Calculated properties

r2SCAN+rVV10 gives CdTh5Te4 (P4/mmm, tetragonal) a bulk modulus K of 85 GPa. r2SCAN gives YMo4N5 (P2/c, monoclinic) a total magnetic moment per atom of 0.00 Bohr magnetons per atom. r2SCAN+rVV10 gives YCoGaTe5 (P1, triclinic) a ΔE_f of -0.64 eV/atom. r2SCAN predicts that potassium hexafluoroniobate(V) (Fm-3m, cubic) has a bulk modulus K of 16 GPa.